Computed values

KIrAsO6 [P312] by r2SCAN + SOC -> m_L(Ir) with the spin axis along [0.11 0 1] -0.048 μ_B, m_L(O) with the spin axis along [0.11 0 1] 0.016 μ_B, m_L(Ir) with the spin axis along [1 0 −0.07] 0.010 μ_B, m_L(O) with the spin axis along [1 0 −0.07] 0.009 μ_B
Fe5GeB2 [I4/mcm, #140] by r2SCAN + SOC -> orbital moment per B atom (M ∥ c) -0.003 μ_B, orbital magnetic moment of boron with spins along the a axis -0.003 μ_B
FeOF [Pmmn, #59] by r2SCAN + SOC -> orbital magnetic moment of iron with spins along the a axis 0.017 μ_B, m_L(Fe) with the spin axis along [0 0.70 1] 0.016 μ_B
Ni5Rh2Cu2 [C2/m, #12] by r2SCAN + SOC -> m_L(Rh) with the spin axis along [0.65 0 1] 0.065 μ_B, m_L(Cu) with the spin axis along [0.65 0 1] 0.002 μ_B, Rh orbital moment for magnetization along the b axis 0.061 μ_B
CrNiP [Pnma, #62] by r2SCAN + SOC -> Cr orbital moment for magnetization along the b axis -0.006 μ_B, orbital magnetic moment of chromium with spins along the a axis -0.006 μ_B
BaFeAsO [P4/nmm] by r2SCAN + SOC -> orbital moment per O atom (M ∥ c) 0.019 μ_B
BaCuMnSe3 [Cmcm, #63] by r2SCAN + SOC -> orbital moment per Mn atom (M ∥ c) 0.020 μ_B, orbital magnetic moment of manganese with spins along the a axis 0.015 μ_B
Mn2FeNi [I-4m2] by r2SCAN + SOC -> orbital moment per Fe atom (M ∥ c) 0.053 μ_B, orbital magnetic moment of iron with spins along the a axis 0.045 μ_B
MnRhZn6 [P-6m2, #187] by r2SCAN + SOC -> orbital moment per Mn atom (M ∥ c) 0.013 μ_B, orbital magnetic moment of manganese with spins along the a axis 0.003 μ_B
Hf5Fe4Ir [P4/mmm, #123] by r2SCAN + SOC -> Ir orbital moment for magnetization along the b axis 0.045 μ_B, orbital magnetic moment of iridium with spins along the a axis 0.029 μ_B
Sc2Fe5AlB2 [P4/mbm] by r2SCAN + SOC -> orbital moment per Sc atom (M ∥ c) -0.010 μ_B, orbital moment per Al atom (M ∥ c) -0.001 μ_B, orbital moment per B atom (M ∥ c) -0.001 μ_B, orbital magnetic moment of scandium with spins along the a axis -0.011 μ_B, orbital magnetic moment of aluminum with spins along the a axis -0.002 μ_B, orbital magnetic moment of boron with spins along the a axis -0.002 μ_B
Hf2ZrTaCo8 [R3m, #160] by r2SCAN + SOC -> orbital moment per Zr atom (M ∥ c) -0.040 μ_B, orbital moment per Ta atom (M ∥ c) 0.051 μ_B, orbital magnetic moment of zirconium with spins along the a axis -0.033 μ_B, orbital magnetic moment of tantalum with spins along the a axis 0.042 μ_B
MgV2O4 [P-1] by r2SCAN + SOC -> m_L(V) with the spin axis along [1 0.82 0.17] -0.037 μ_B, m_L(V) with the spin axis along [1 −0.55 −0.71] -0.032 μ_B
Mn2Fe4Al2C [P4/mmm, #123] by r2SCAN + SOC -> orbital moment per Mn atom (M ∥ c) 0.023 μ_B, orbital magnetic moment of manganese with spins along the a axis 0.019 μ_B
Zr4FeGa [P4/mcc] by r2SCAN + SOC -> orbital magnetic moment of zirconium with spins along the a axis -0.007 μ_B, orbital magnetic moment of iron with spins along the a axis 0.041 μ_B
MoMnIr2 [P4/mmm, #123] by r2SCAN + SOC -> orbital moment per Mo atom (M ∥ c) 0.026 μ_B, orbital moment per Mn atom (M ∥ c) 0.044 μ_B, orbital moment per Ir atom (M ∥ c) 0.041 μ_B, Mo orbital magnetic moment (spin quantization axis along [110]) 0.013 μ_B, Ir orbital magnetic moment (spin quantization axis along [110]) 0.052 μ_B
Sr2Mn2CuAs2O2 [I-4m2, #119] by r2SCAN + SOC -> orbital moment per As atom (M ∥ c) 0.005 μ_B
NiRh4Zn2Sn [P4/mmm, #123] by r2SCAN + SOC -> orbital moment per Rh atom (M ∥ c) 0.015 μ_B, orbital magnetic moment of rhodium with spins along the a axis 0.014 μ_B
RbBaMnS4 [P2_1/m, #11] by r2SCAN + SOC -> m_L(Mn) with the spin axis along [1 0 0.53] -0.005 μ_B
VWPt2 [Cmmm, #65] by r2SCAN + SOC -> orbital magnetic moment of vanadium with spins along the a axis 0.020 μ_B
Mn2FeAlO6 [P1, #1] by r2SCAN + SOC -> m_L(Fe) with the spin axis along [−0.23 1 −0.58] 0.021 μ_B, m_L(Fe) with the spin axis along [−0.52 0.47 1] 0.022 μ_B
Sr2CuFeO3S [P4/nmm] by r2SCAN + SOC -> orbital moment per Fe atom (M ∥ c) 0.017 μ_B, Fe orbital magnetic moment (spin quantization axis along [110]) 0.018 μ_B
FeCoGa2 [P4/mmm, #123] by r2SCAN + SOC -> orbital moment per Fe atom (M ∥ c) 0.047 μ_B, Fe orbital magnetic moment (spin quantization axis along [110]) 0.050 μ_B
Cu2MnAlTe4 [I-42m, #121] by r2SCAN + SOC -> orbital moment per Mn atom (M ∥ c) 0.042 μ_B, orbital moment per Te atom (M ∥ c) 0.020 μ_B, orbital magnetic moment of manganese with spins along the a axis 0.034 μ_B, orbital magnetic moment of tellurium with spins along the a axis 0.021 μ_B